Computed values

## Mn₂Ru₅RhGa₄ [Cm, no. 8], biaxially strained by +2% in the (010) plane
CHGNet 0.3.0 (machine-learned potential) results
remark: not the ground state
total energy per atom referenced to zero strain: 4.651 meV/atom
average in-plane stress (σ_xx + σ_yy)/2 (tensile > 0): 2.698 GPa

## PtPd₃Ni₄ [I4/mmm, no. 139], biaxially strained by -1.5% in the (001) plane
EAM (force field) results
total energy per atom referenced to zero strain: 2.416 meV/atom
average in-plane stress (σ_xx + σ_yy)/2 (tensile > 0): -2.126 GPa

## AlB3As4 [R3m], +3% uniaxial strain along [1-100]
r2SCAN results
total energy per atom referenced to zero strain: 9.420 meV/atom
uniaxial stress (+ tensile, − compressive): 6.265 GPa

## CdZn2O3 [P3m1], +2.25% biaxial strain in the (10-10) plane, other dimensions held
MACE-MPA-0 (machine-learned potential) results
total energy per atom referenced to zero strain: 10.84 meV/atom
average in-plane stress (σ_xx + σ_yy)/2 (tensile > 0): 5.339 GPa

## ZrPd6Ga [Amm2], +0.5% biaxial strain in the (001) plane
PET-OMAD-S (machine-learned potential) results
total energy per atom referenced to zero strain: 0.721 meV/atom
average in-plane stress (σ_xx + σ_yy)/2 (tensile > 0): 1.521 GPa

## Li₂Ba₂BiSb [Imma, no. 74], biaxially strained by -1% in the (001) plane
MACE-MPA-0 (machine-learned potential) results
total energy per atom referenced to zero strain: 1.248 meV/atom
average in-plane stress (σ_xx + σ_yy)/2 (tensile > 0): -0.631 GPa

## SrIr₃Ga₂ [P6/mmm, no. 191], [11̄00]–[112̄0] shear strain: +2.25%
r2SCAN results
total energy per atom referenced to zero strain: 2.374 meV/atom
shear stress σ_s: 1.881 GPa

## tetragonal perovskite BaTiO₃, [100]–[001] shear strain: +1.8%
rigid-ion Morse (force field) results
remark: doubtful
total energy per atom referenced to zero strain: 1.694 meV/atom
shear stress σ_s: 2.351 GPa